Computed values

amorphous phase of In-Ga-Zn-O with 3:2:1 cation stoichiometry, O atom (bonded to 1 In and 2 Zn at 1.89 to 2.06 Å), quenched sample no. 3, free of defects by r2SCAN (remark: such values missed their lab check; a learned potential made the glass) => ¹⁷O quadrupole coupling C_Q (eQV_zz/h) 6.31 MHz, asymmetry parameter η of the electric field gradient tensor 0.36
antipolar Pbca phase of ZrO$_{2}$ with La substituted on 6.25% of the cation sites and 1.56% of the O sites vacant for charge compensation, epitaxially strained to the (001) plane of the polar phase at +2% biaxial strain, in its own lowest-energy orientation, single Zr$_{30}$La$_{2}$O$_{63}$ SQS by r²SCAN+rVV10 => average Bader charge of La 2.14 e, average Bader charge of Zr 2.68 e, average Bader charge of O -1.35 e
a-HfO$_{2}$ with 6.7 OH per nm², modified by swapping OH for Cl at 6.7 per nm², recoil ejection of HfCl from the surface, collective outward-normal kick to HfCl, 2 Hf-O and 3 Hf-Cl surface bonds, Hf 2.37 Å below the highest atom, 1.19 nm² cell, 0 K by r2SCAN (remark: a learned potential made the glass) => mean Bader charge ⟨q_O⟩ of its bonding partners before the recoil -1.21 e
a single Al adatom on monolayer WS2 by HSE06+D3(BJ)//r²SCAN+rVV10 (remark: the same calculation in r2SCAN+rVV10 missed its lab check on metal adatoms; D3's coefficients switch near this geometry; the program warned about an electronic state) => adsorption energy relative to the free atom (negative = bound) -1.197 eV
amorphous InGaZnO4 (cooled at 3 K/ps), O atom (bonded to 2 In, 1 Ga and 1 Zn; 3.90 Å from the defect) at an O vacancy with one H 2.1 Å away (charge -1; as H on metal; the missing O was bonded to 2 In, 1 Ga and 1 Zn; the metals nearest to the vacant site are In at 1.3 Å, In at 2.1 Å, Ga at 2.3 Å, Zn at 2.7 Å and Ga at 3.4 Å) by LAK on r²SCAN geometries (remark: such values missed their lab check; a learned potential made the glass; metals trap two of the electrons, and in HSE06 such forms are almost never as stable as charge +1) => ¹⁷O quadrupole coupling C_Q (eQV_zz/h) -3.17 MHz
otherwise H-covered Si(001)-2×1, band of the antisymmetric Ge-H stretch of GeH3 bonded to Si (mixed with the antisymmetric Ge-H stretch of GeH3 bonded to Ge; 2 modes per cell) at the reacting site after the step Ge2H6(g) → GeH3* + GeH3* (at the two atoms of one dimer (bare Si and bare Ge)), 2.4 nm² cell by r²SCAN+rVV10 (remark: not checked against measurements; the product may have lower forms) => out-of-plane IR intensity per cell 1.5 km/mol
gas-phase ligand exchange Ru(CH2CHCH2)2(cod) + SiH3N(CH3)2 → Ru(CH2CHCH2)(N(CH3)2)(cod) + SiH3CH2CHCH2, cod: 1,5-cyclooctadiene by r²SCAN-D4//ωB97X-D3(BJ) (remark: not checked against measurements; part of the path wasn't followed, so the barrier may be higher) => H(TS) − ΣH(isolated reactants) at 298 K for the singlet path 184.4 kJ mol⁻¹
the reaction MoCp2Cl2(g) + 5/4 HCOOH(g) → Mo(s) + 7/4 CpH(g) + 5/2 CO(g) + 2 HCl(g) by ωB97M(2) with measured sublimation enthalpies (remark: the same calculation in ωB97M-V missed its lab check) => ΔH_298K for the reaction 2.93 eV
2H-MoTe2 [P63/mmc], Ge on Mo's site by HSE06 (remark: a charge may not be stable) => E(1-/2-) - E$_{VBM}$ 1.11 eV, E$_{CBM}$ - E(1-/2-) 0.10 eV
amorphous phase of In-Ga-Zn-O with 5:1:6 cation stoichiometry, O atom (bonded to 1 In and 3 Zn at 1.94 to 2.14 Å), quenched sample no. 6, free of defects by r2SCAN (remark: such values missed their lab check; a learned potential made the glass; the sign means little, as η is near 1) => ¹⁷O quadrupole coupling C_Q (eQV_zz/h) 1.27 MHz, asymmetry parameter η of the electric field gradient tensor 0.96
interstitial N$_{2}$ in amorphous Ga-Zn-O (Ga:Zn = 1:1), adjacent to a void, where the charge 0 state is an N$_{2}$ molecule with one N bound to Zn (2.42 Å) and one bound to no metal, Fermi energy at the conduction band edge, relative to gaseous N$_{2}$ by HSE06 (relaxed in HSE06) (remark: a learned potential made the glass; not checked against measurements; without dispersion; one site in one model) => formation energy of the defect in the 0 charge state 0.95 eV
protonolysis reaction Ti(CH$_{3}$O)$_{2}$F$_{2}$(g) + CH$_{3}$OH(g) → Ti(CH$_{3}$O)$_{3}$F(g) + HF(g) by transition-state theory with Eckart tunneling on CCSD(T)//ωB97X-D3(BJ) (remark: the same calculation in ωB97M-V missed its lab check on rates; its basis overbinds saddles with such heavy atoms, so the barrier is probably too low) => log10 rate constant (cm3 molecule-1 s-1, 100 °C, high-P limit) -17.2, log10 rate constant (cm3 molecule-1 s-1, 200 °C, high-P limit) -16.7, log10 rate constant (cm3 molecule-1 s-1, 300 °C, high-P limit) -16.4, log10 rate constant (cm3 molecule-1 s-1, 400 °C, high-P limit) -16.1
amorphous In-Ga-Zn oxide (In:Ga:Zn = 2:3:1), Ga atom (bonded to 5 O; 3.34 Å from the defect) at interstitial H (charge -1; as H on metal; nearest metals Ga at 1.7 Å, In at 2.2 Å, Ga at 2.8 Å, Zn at 2.9 Å and In at 3.0 Å) by LAK on r²SCAN geometries (remark: such values missed their lab check; a learned potential made the glass; usually not the lowest form at this charge; includes a lasting rearrangement of the glass) => ⁷¹Ga C_Q 20.2 MHz
monoclinic ZrO$_{2}$(001) bearing 7.5 bridging OH per nm² (hydroxylated), reaction O-AlMe(OiPr)* + H2O → O-Al(OH)(OiPr)* + CH4 (co-reactant's ligand exchange; following O-H* + AlMe2(OiPr) → O-AlMe(OiPr)* + CH4; the grafted Al is bonded to two O and one OH of the surface), simulation cell of area 1.07 nm² by transition-state theory on HSE06-D3(BJ)//r²SCAN+rVV10 (remark: r2SCAN+rVV10 missed its lab check on barriers) => lg(r/s⁻¹) per vacant site for reaction from the gas phase at 200 °C and 1 Torr 1.4, lg(r/s⁻¹) per vacant site for reaction from the gas phase at 300 °C and 1 Torr 1.4, lg(r/s⁻¹) per vacant site for reaction from the gas phase at 400 °C and 1 Torr 1.4, log10 surface reaction rate constant (s⁻¹, from the adsorbed state, 100 °C) 1.1, log10 surface reaction rate constant (s⁻¹, from the adsorbed state, 200 °C) 3.4, log10 surface reaction rate constant (s⁻¹, from the adsorbed state, 300 °C) 4.9
wurtzite GaN [P63mc], In on Ga's site next to Sc on Ga's site, charge 0 by r2SCAN => avg. Bader charge (2 Ga sites, 4.2 Å from defect center) 1.61 e, atoms-in-molecules (AIM) charge of one nitrogen atom 4.5 Å from the defect's center -1.63 e, avg. Bader charge (2 Ga sites, 4.6 Å from defect center) 1.61 e, atoms-in-molecules (AIM) charge of one gallium atom 4.7 Å from the defect's center 1.62 e
orthorhombic Hf$_{0.5}$Zr$_{0.5}$O$_{2}$ thin film between (111)-oriented TiN electrodes, with 5.6 additional oxygen atoms per square nanometer, Ti atom (bonded to 4 N at 2.05 to 2.13 Å and 2 O at 2.14 to 2.21 Å; bonded to the added N; in the electrode's outer plane that the polarization points towards) at interstitial N (1.5 Å outside the electrode's outer plane that the polarization points towards) in a stack by PBEsol ΔSCF on r²SCAN geometries (remark: atoms' shifts narrowly missed their lab check; one small model of the interface; the oxide has a head-to-head domain wall; includes a wider rearrangement of the stack) => Ti 2p3/2 XPS peak position in binding energy (E$_{F}$ = 0, calibrated to one measured peak) 455.34 eV, Ti 2p binding energy shift with respect to the average peak position within the electrode without the defect -0.25 eV, initial-state component of the Ti 2p binding-energy shift, referenced to the average peak position inside the electrode in the defect-free structure -0.16 eV, core-hole relaxation part of the Ti 2p chemical shift with respect to the average line inside the electrode in the pristine structure -0.09 eV